r2SCAN predicts that CuZn3Ga [No. 63] has a volume-specific absorption cross-section σ_abs/V of a small sphere in H₂O (400–700 nm) of 6.9 μm²/μm³ and a volume-specific absorption cross-section σ_abs/V of a small sphere in H₂O (700–1350 nm) of 3.1 μm²/μm³.
r2SCAN+U gives Rb2UCl5 [Pnma] a Bader volume averaged over Rb sites of 27.6 Å3, a Bader volume averaged over U sites of 21.7 Å3 and a Bader volume averaged over Cl sites of 33.6 Å3.